First-principles data

According to HSE06, F on O's site next to Nb on Hf's site in monoclinic HfO2 (space group P21/c) (charge 0, spin 1, on the O site with 3 Hf at a mean 2.08 Å, about C1 symmetry, nucleus: Nb with 6 O at 2.09 to 2.27 Å and 1 F at 2.22 Å, part of the defect and with the most spin) has a ∫(ρ↑ − ρ↓) dV over the atom's Voronoi cell of 1.517 electrons, a Ns↑ − Ns↓ in the atom's PAW sphere of 0.009 electrons, an atomic p spin population ρp (PAW sphere) of 0.014 electrons and an atomic d spin population ρd (PAW sphere) of 1.457 electrons.
According to HSE06, the (Mg_Si–O_C) defect complex in 4H-SiC (4H polytype, charge -1, spin 1/2, on the hexagonal site of C and the quasi-cubic site of Si, about Cs symmetry, nucleus: Si with 3 C at 1.84 Å, with the most spin) has a ∫(ρ↑ − ρ↓) dV over the atom's Voronoi cell of 0.353 electrons, a Ns↑ − Ns↓ in the atom's PAW sphere of 0.014 electrons, an atomic p spin population ρp (PAW sphere) of 0.156 electrons and an atomic d spin population ρd (PAW sphere) of 0.006 electrons.
According to HSE06, the (Ge_Zr–Ge_Zr) defect complex in m-ZrO₂ (charge +1, spin 1/2, about Ci symmetry, nucleus: Ge with 5 O at 1.82 to 1.96 Å, part of the defect, 1.85 Å from the atom with the most spin, mean of 2 alike) has a ∫(ρ↑ − ρ↓) dV over the atom's Voronoi cell of -0.009 electrons, a Ns↑ − Ns↓ in the atom's PAW sphere of -0.004 electrons, an atomic p spin population ρp (PAW sphere) of -0.006 electrons and an atomic d spin population ρd (PAW sphere) of -0.001 electrons.
According to PBEsol on HSE06 geometries, the (F_O–Si_Hf) defect complex in HfZrO₄ (space group No. 7) (polar orthorhombic phase, Hf and Zr in alternate (001) planes, charge 0, spin 1/2, on the O site with 2 Hf and 1 Zr at a mean 2.11 Å, about C1 symmetry, nucleus: F with 1 Hf at 2.07 Å and 1 Zr at 2.19 Å, part of the defect, 2.64 Å from the atom with the most spin) (remark: this charge is never the stable one) has a ∫(ρ↑ − ρ↓) dV over the atom's Voronoi cell of 0.039 electrons.
According to r2SCAN on HSE06 geometries, the (Au_Si–Naᵢ) defect complex in Si (charge +1, spin 1/2, about Cs symmetry, nucleus: Si with 4 Si at 2.33 to 2.36 Å, 2.33 Å from the atom with the most spin, mean of 2 alike) (remark: the ground state is unsure) has a ∫(ρ↑ − ρ↓) dV over the atom's Voronoi cell of 0.031 electrons.
At the r2SCAN on HSE06 geometries level, Hf on La's site next to Hf on La's site in hexagonal La2O3 (space group P-3m1) (charge +1, spin 1/2, about C1 symmetry, nucleus: La with 7 O at 2.38 to 3.04 Å, 3.48 Å from the atom with the most spin, mean of 2 alike) (remark: this charge is never the stable one) shows a ∫(ρ↑ − ρ↓) dV over the atom's Voronoi cell of 0.108 electrons.